1. Co<sub>3</sub>Hf<sub>2</sub>Ir (R-3m, #166): DFT (r2SCAN) permittivity at 633 nm (ε1) 0.62, permittivity at 633 nm (ε2) 31
2. B1 lanthanum bismuthide: r2SCAN+rVV10 permittivity at 633 nm (ε1) 10, permittivity at 633 nm (ε2) 9.6
3. Zr2Ti3Ni2 (C2/m): DFT (r2SCAN) permittivity at 633 nm (ε1) 0.32, permittivity at 633 nm (ε2) 22
4. Ir2HfSi (Cmcm): DFT (r2SCAN) permittivity at 633 nm (ε1) 10, permittivity at 633 nm (ε2) 16
5. C<sub>2</sub>CaNi (Amm2, #38): DFT (r2SCAN) permittivity at 633 nm (ε1) 9.4, permittivity at 633 nm (ε2) 13
6. La<sub>3</sub>P<sub>4</sub>Pt<sub>2</sub> (C2/m, #12): DFT (r2SCAN) permittivity at 633 nm (ε1) 3.8, permittivity at 633 nm (ε2) 14
7. PdTlY (P-62m, #189): DFT (r2SCAN) permittivity at 633 nm (ε1) 4.9, permittivity at 633 nm (ε2) 19
8. Ga<sub>2</sub>Ni<sub>3</sub> (R-3m, #166): DFT (r2SCAN) permittivity at 633 nm (ε1) -4.2, permittivity at 633 nm (ε2) 12
9. Al<sub>5</sub>CoNb (P4/mmm, #123): DFT (r2SCAN) permittivity at 633 nm (ε1) 1.9, permittivity at 633 nm (ε2) 17
10. Ga<sub>2</sub>Ni<sub>5</sub>Zn (I4/mmm, #139): DFT (r2SCAN) permittivity at 633 nm (ε1) -6.3, permittivity at 633 nm (ε2) 16
11. La<sub>3</sub>NSeTe (P2<sub>1</sub>/m, #11): r2SCAN+rVV10 permittivity at 633 nm (ε1) 2.9, permittivity at 633 nm (ε2) 2.7
12. Cd<sub>2</sub>IrNa<sub>3</sub>O<sub>6</sub> (C2/m, #12): DFT (r2SCAN) permittivity at 633 nm (ε1) 4.2, permittivity at 633 nm (ε2) 1.3
13. Mg<sub>4</sub>Rh (I4/m, #87): DFT (r2SCAN) permittivity at 633 nm (ε1) -1.6, permittivity at 633 nm (ε2) 15
14. As<sub>2</sub>RuSr (P4/nmm, #129): DFT (r2SCAN) permittivity at 633 nm (ε1) 1.1, permittivity at 633 nm (ε2) 15
15. Au2In3Ga (P-4m2): DFT (r2SCAN) permittivity at 633 nm (ε1) -10, permittivity at 633 nm (ε2) 33
16. tricopper arsenide (Pm-3m, #221): DFT (r2SCAN) permittivity at 633 nm (ε1) -3.7, permittivity at 633 nm (ε2) 9.8
17. Al<sub>3</sub>HfIr<sub>2</sub>NiTi<sub>2</sub> (Amm2, #38): DFT (r2SCAN) permittivity at 633 nm (ε1) 2.8, permittivity at 633 nm (ε2) 26
18. Sc<sub>6</sub>Se<sub>5</sub>Zn (C2/m, #12): DFT (r2SCAN) permittivity at 633 nm (ε1) -1.7, permittivity at 633 nm (ε2) 9.8
19. BaPt<sub>2</sub>Si<sub>2</sub> (C2/c, #15): DFT (r2SCAN) permittivity at 633 nm (ε1) 2.5, permittivity at 633 nm (ε2) 16
20. Ag<sub>2</sub>Cu<sub>5</sub>Pd<sub>2</sub> (C2/m, #12): DFT (r2SCAN) permittivity at 633 nm (ε1) -9.5, permittivity at 633 nm (ε2) 13
21. Co<sub>2</sub>TiZr (Fm-3m, #225): DFT (r2SCAN) permittivity at 633 nm (ε1) 9.3, permittivity at 633 nm (ε2) 19
22. LaYGaSi (Amm2): DFT (r2SCAN) permittivity at 633 nm (ε1) 7.7, permittivity at 633 nm (ε2) 18
23. AuNi<sub>4</sub>Zr (F-43m, #216): DFT (r2SCAN) permittivity at 633 nm (ε1) -11, permittivity at 633 nm (ε2) 24
24. CCaSnY<sub>2</sub> (P4/mmm, #123): DFT (r2SCAN) permittivity at 633 nm (ε1) 8.0, permittivity at 633 nm (ε2) 14